| crystal | case | theory | remark | result |
|---|---|---|---|---|
| bare (100) face of TiN | reaction Ru(cymene)(chd) → Ru(chd)* + cymene* (Ru(cymene)(chd) = (1,3-cyclohexadiene)(p-cymene)ruthenium) at a full inhibitor layer of acetylacetone (enol) (bound by Hacac → C5H7O2* + ½ H2; 3.4 per nm²), 1.78 nm² supercell | r²SCAN+rVV10 | not checked against measurements; a structure isn't fully relaxed; a surface atom is drawn up, over an unknown barrier; the top may be a constrained point on the way into the layer | transition-state energy relative to the separated reactants 6.76 eV; increase in TS energy caused by the inhibitor, relative to the uninhibited surface, each at its best site 6.94 eV |
| clean Ru(0001) | reaction [C6H5FN]* + Ru(tmm)(CO)3 → [C6H5FN]Ru(tmm)(CO)2* + CO (Ru(tmm)(CO)3 = tricarbonyl(trimethylenemethane)ruthenium) at a full inhibitor layer of FC6H4NH2 (bound by FC6H4NH2 → C6H5NF* + ½ H2; 2.5 per nm²), less one molecule per cell,, surface cell area 1.57 nm², p = 10 Pa | transition-state theory on r²SCAN+rVV10 | not checked against measurements; from a constrained structure, not a true saddle; with estimated vibrations | log10 of the net rate per site in s⁻¹ at 150 °C, ignoring competing reactions -7.8; log10 of the net rate per site in s⁻¹ at 250 °C, ignoring competing reactions -6.6; log10 of the net rate per site in s⁻¹ at 350 °C, ignoring competing reactions -5.7 |
| clean Mo(110) | reaction Ta(NtBu)(NMe2)3 → C10H26N4Ta* + H* (by C-H scission; Ta(NtBu)(NMe2)3 = (tert-butylimido)tris(dimethylamido)tantalum) at a full inhibitor layer of (dimethylamino)trimethylsilane (bound by SiMe3(NMe2) → SiC5H14N* + ½ H2; 2.0 per nm²), surface cell area 1.54 nm², p = 10 Pa | transition-state theory on optB88-vdW//r²SCAN+rVV10 | not checked against measurements; with estimated vibrations | Arrhenius activation energy at 250 °C, relative to the adsorbed state 1.32 eV; log10 of the rate constant from the adsorbed state in s⁻¹ at 250 °C -3.0; log10 γ (γ = reaction probability per collision) at 250 °C -14.8 |
| amorphous TiO₂ (4.1 OH/nm²) after the reaction Mo(C₆H₆)₂ → Mo(C₆H₆)* + C₆H₆ | reaction Mo(C6H6)* + H2 → MoH(C6H6)* + H* (with that H on an atom that held the fragment), 1.46 nm² supercell | r²SCAN+rVV10 | one patch of a glass that a learned potential made; the precursor's own reaction is doubtful; the reference surface relaxed to a lower form | Bader net atomic charge of the reacting O at the saddle point -1.26 e; Bader net atomic charge of the reacting Mo at the saddle point 1.12 e |
| bare Ir(111) | MoCl5 adsorbed on a full inhibitor layer of aniline (bound by aniline → aniline*; 1.3 per nm²), 1.59 nm² cell | transition-state theory on r²SCAN+rVV10 | not checked against measurements; with estimated vibrations | Arrhenius E_des for intact molecular desorption at 400 °C 4.36 eV; log10 of the desorption prefactor of the molecularly adsorbed species in s⁻¹ at 400 °C 19.1; 250 °C rate constant for desorption as the intact molecule, as log10(k/s⁻¹) -23.0; 400 °C rate constant for desorption as the intact molecule, as log10(k/s⁻¹) -13.6; 550 °C rate constant for desorption as the intact molecule, as log10(k/s⁻¹) -7.7 |
| a-MoO₃ surface (4.1 OH nm⁻²) representing the native oxide of molybdenum | reaction C2H5O* + H2 → EtOH + H* at a full inhibitor layer of ethanol (bound by EtOH + OH* → C2H5O* + H2O; 3.4 per nm²), 1.46 nm² supercell | r²SCAN+rVV10 | one patch of a glass that a learned potential made | Bader net atomic charge of the reacting O at the saddle point -1.17 e |
| bare Cu(111) | reaction [C4H9S]* + Ta(NtBu)(NMe2)3 → NMe2* + [C4H9S]Ta(NtBu)(NMe2)2* (Ta(NtBu)(NMe2)3 = (tert-butylimido)tris(dimethylamido)tantalum) at a full inhibitor layer of butanethiol (bound by BuSH → C4H9S* + ½ H2; 6.1 per nm²), less one molecule per cell,, 1.48 nm² cell | optB88-vdW//r²SCAN+rVV10 | not checked against measurements; a higher saddle may lie on the way; a surface atom is drawn up, over an unknown barrier; an inhibitor lifts off the surface, over an unknown barrier; an unconfirmed saddle; includes a rearrangement of the surface; the top may be a constrained point on the way into the layer | transition-state energy relative to the separated reactants 1.17 eV; energy barrier with respect to the adsorbed state 2.11 eV |
| amorphous WO₃ with 4.1 OH/nm² (native-oxide model for W) after O-H* + MoO₂Br₂ → O-MoO₂Br* + HBr | reaction MoO2Br* + H2 → MoHO2* + HBr, surface cell area 1.46 nm², p = 10 Pa | transition-state theory on HSE06-D3(BJ)//r²SCAN+rVV10 | not checked against measurements; one patch of a glass that a learned potential made | log10 of the net rate per site in s⁻¹ at 150 °C, ignoring competing reactions -8.5; log10 of the net rate per site in s⁻¹ at 250 °C, ignoring competing reactions -6.1; log10 of the net rate per site in s⁻¹ at 350 °C, ignoring competing reactions -4.6; log10 of the net rate per site in s⁻¹ at 450 °C, ignoring competing reactions -3.6 |
| amorphous Al2O3 with 7.2 F per nm² | reaction Ru(tmm)(CO)3 → Ru(tmm)(CO)2* + CO (Ru(tmm)(CO)3 = tricarbonyl(trimethylenemethane)ruthenium) at a full inhibitor layer of (dimethylamino)trimethylsilane (bound by SiMe3(NMe2) → SiMe3(NMe2)*; 0.9 per nm²), 1.11 nm² cell | r²SCAN+rVV10 | one patch of a glass that a learned potential made; the slab has a lower form | Bader net atomic charge of the reacting F at the saddle point -0.88 e; Bader net atomic charge of the reacting Ru at the saddle point 0.87 e; Bader net atomic charge of the reacting C at the saddle point 1.17 e |
| NH₂/NH-terminated amorphous Si₃N₄ (4.3 NH₂/nm², 4.3 NH/nm²) | reaction N-H* + Y(MeCp)3 → N-Y(MeCp)2* + MeCpH (Y(MeCp)3 = tris(methylcyclopentadienyl)yttrium), 1.16 nm² supercell | rev-vdW-DF2//r²SCAN+rVV10 | not checked against measurements; its edge-sharing tetrahedra may be unusually reactive; one patch of a glass that a learned potential made; the reference surface relaxed to a lower form; the slab has a lower form | ΔE, separated reactants → adsorbed products -0.70 eV; E(separated products) − E(separated reactants) 0.07 eV; net reaction energy with reactants and products at infinite separation and the surface annealed -0.02 eV; desorption energy of the gaseous by-product 0.77 eV |
| dimerized (100) face of Si₀.₅Ge₀.₅ (2×1 reconstruction, every dimer atom singly H-terminated) | reaction Si-H* + B2H6 → Si-B2H5* + H2, 1.22 nm² supercell | optB88-vdW//r²SCAN+rVV10 | r2SCAN+rVV10 missed its lab check on barriers; an approximate top, which may be no true saddle; one random arrangement of the alloy | energy barrier with respect to the adsorbed state 1.75 eV; transition-state energy relative to the separated reactants 1.48 eV |
| clean distorted cubic-phase TaN(100) | reaction Hf(NMe2)4 → C8H23HfN4* + H* (by C-H scission, on the surface's metal atoms; Hf(NMe2)4 = tetrakis(dimethylamido)hafnium) at a full inhibitor layer of ethanol (bound by EtOH → C2H5O* + ½ H2; 7.8 per nm²), less one molecule per cell,, surface cell area 1.54 nm², p = 10 Pa | transition-state theory on r²SCAN+rVV10 | not checked against measurements; a product has no bond to the surface, and might desorb; assumes that the H is carried off; its electronic state is in doubt; the ideal slab's distortion is peculiar to this cell; with estimated vibrations | log10 of the net rate per site in s⁻¹ at 150 °C, ignoring competing reactions -29.6; log10 of the net rate per site in s⁻¹ at 250 °C, ignoring competing reactions -25.6; log10 of the net rate per site in s⁻¹ at 350 °C, ignoring competing reactions -22.9 |
| bare Pt(111) | reaction HfCl4 → HfCl3* + Cl* at a full inhibitor layer of butylphosphonic acid (bound by BuPO3H2 → PC4H10O3* + ½ H2; 4.8 per nm²), 1.67 nm² cell, gas at 10 Pa | transition-state theory on r²SCAN+rVV10 | not checked against measurements; from a constrained structure, not a true saddle; the final products' energy is unknown; the inhibitors move aside, over an unknown barrier; with estimated vibrations | log10 of the net rate per site in s⁻¹ at 150 °C, ignoring competing reactions -13.7; log10 of the net rate per site in s⁻¹ at 250 °C, ignoring competing reactions -11.1; log10 of the net rate per site in s⁻¹ at 350 °C, ignoring competing reactions -9.3 |
| α-cristobalite SiO2(101) with 4.9 Cl per nm² | tetrakis(ethylmethylamido)hafnium adsorbed, 1.63 nm² cell | transition-state theory on ωB97M-V//r²SCAN+rVV10 | not checked against measurements | 150 °C rate constant for desorption as the intact molecule, as log10(k/s⁻¹) 11.0; 250 °C rate constant for desorption as the intact molecule, as log10(k/s⁻¹) 12.6 |
| a-HfO₂ (6.7 OH/nm²) | HfCl4 adsorbed on a full inhibitor layer of butyltrihydroxysilane (bound by Si(nBu)(OH)3 + OH* → SiC4H11O3* + H2O; 4.2 per nm²), surface cell area 1.19 nm², p = 10 Pa | transition-state theory on ωB97M-V//r²SCAN+rVV10 | not checked against measurements; one patch of a glass that a learned potential made; the reference layer relaxed to a lower form; with estimated vibrations | log10 of the equilibrium site occupancy (fraction of sites) by the intact molecule at 250 °C, neglecting reactions -7.0 |
| bare W(110) | methoxo(methyl)bis(methylcyclopentadienyl)hafnium adsorbed on a full inhibitor layer of butanethiol (bound by BuSH → C4H9S* + ½ H2; 6.1 per nm²), 1.48 nm² cell, gas at 10 Pa | transition-state theory on rev-vdW-DF2//r²SCAN+rVV10 | not checked against measurements; with estimated vibrations | log10 of the equilibrium site occupancy (fraction of sites) by the intact molecule at 250 °C, neglecting reactions -11.0 |
| hydroxylated monoclinic ZrO₂(1̄11) with 4.5 bridging OH nm⁻² | reaction Zr(NMe2)4 → Zr(NMe2)4* (between the inhibitors; Zr(NMe2)4 = tetrakis(dimethylamido)zirconium) at a full inhibitor layer of butanethiol (bound by BuSH + OH* → C4H9S* + H2O; 3.0 per nm²), less one molecule per cell,, 1.33 nm² supercell | r²SCAN+rVV10 | not checked against measurements | ΔE, separated reactants → adsorbed products -1.92 eV |
| Co native oxide surface model: wurtzite CoO(0001), 5.7 OH/nm², all bridging | tetrakis(dimethylamido)hafnium adsorbed on a full inhibitor layer of ethanol (bound by EtOH + OH* → C2H5O* + H2O; 5.7 per nm²), surface cell area 1.40 nm², p = 10 Pa | transition-state theory on r²SCAN+rVV10 | not checked against measurements; with estimated vibrations | log10 of the equilibrium site occupancy (fraction of sites) by the intact molecule at 250 °C, neglecting reactions -9.7 |
| bare Ru(0001) versus bare amorphous Al2O3 | initial uptake of bis(cyclopentadienyl)ruthenium with no inhibitor, precursor at 10 Pa | transition-state theory on rev-vdW-DF2//r²SCAN+rVV10 (no better than guessing on published processes) | this method missed its lab check on sticking probabilities; first steps on ideal surfaces, not a film's selectivity; one patch of a glass that a learned potential made; the limits are for a further step that takes 1 s or no time; this approach missed its lab check on selectivity; uptake on Ru(0001) may be too high; uptake on bare Al2O3 may be too low | lower limit of the decadic logarithm of the Ru(0001)/clean Al₂O₃ uptake rate ratio at 150 °C 21.7; lower limit of the decadic logarithm of the Ru(0001)/clean Al₂O₃ uptake rate ratio at 250 °C 18.2; lower limit of the decadic logarithm of the Ru(0001)/clean Al₂O₃ uptake rate ratio at 350 °C 15.8; upper estimate of the decadic logarithm of the uptake-rate ratio of Ru(0001) to unterminated Al₂O₃ at 150 °C 24.6; upper estimate of the decadic logarithm of the uptake-rate ratio of Ru(0001) to unterminated Al₂O₃ at 250 °C 23.1; upper estimate of the decadic logarithm of the uptake-rate ratio of Ru(0001) to unterminated Al₂O₃ at 350 °C 22.0 |
| bare CoSi2(111), ending in a Si-Co-Si trilayer | reaction C5H14NSi* → CH3* + C4H11NSi* at a full inhibitor layer of (dimethylamino)trimethylsilane (bound by SiMe3(NMe2) → SiC5H14N* + H*; 2.7 per nm²), 1.10 nm² cell | r²SCAN+rVV10 | this method missed its lab check on layers' densities and losses | activation barrier 2.49 eV |
| hydroxyl-covered hexagonal La₂O₃(0001) (OH coverage 10.0 nm⁻²) | reaction Ru(dmbd)(CO)3 → RuC9H10O3* (in which the surface's O-H bond parts; Ru(dmbd)(CO)3 = tricarbonyl(2,3-dimethylbutadiene)ruthenium), surface cell area 1.20 nm², p = 10 Pa | transition-state theory on optB88-vdW//r²SCAN+rVV10 | r2SCAN+rVV10 missed its lab check on sticking probabilities; the product can fall back, so it assumes a further step that takes 1 s; the slab has a lower form; the surface has many forms, and lower ones may exist | log10 of the net rate per site in s⁻¹ at 150 °C, ignoring competing reactions -2.8; log10 of the net rate per site in s⁻¹ at 250 °C, ignoring competing reactions -5.5; log10 of the net rate per site in s⁻¹ at 350 °C, ignoring competing reactions -7.3; log10 of the net rate per site in s⁻¹ at 450 °C, ignoring competing reactions -8.5 |
| NH₂/H-terminated Si(100)-(2×1) (one of each per dimer, all NH₂ on the same side of the dimer row) | MoCl5 adsorbed on a full inhibitor layer of butanethiol (bound by BuSH + NH2* → C4H9S* + NH3; 3.4 per nm²), 1.18 nm² supercell | transition-state theory on optB88-vdW//r²SCAN+rVV10 | not checked against measurements; with estimated vibrations | Arrhenius E_des for intact molecular desorption at 400 °C 0.72 eV; 250 °C rate constant for desorption as the intact molecule, as log10(k/s⁻¹) 9.6; 400 °C rate constant for desorption as the intact molecule, as log10(k/s⁻¹) 11.2; 550 °C rate constant for desorption as the intact molecule, as log10(k/s⁻¹) 12.1 |
| amorphous Ta₂O₅ at an OH density of 4.7 per nm² on which Ru(cymene)(chd) has bound as O-Ru(cymene)(chd·H)* by taking H from a surface O-H* | H2 adsorbed, surface cell area 1.27 nm², p = 10 Pa | transition-state theory on rev-vdW-DF2//r²SCAN+rVV10 | not checked against measurements; one patch of a glass that a learned potential made; the slab has a lower form | log10 of the equilibrium site occupancy (fraction of sites) by the intact molecule at 250 °C, neglecting reactions -8.0 |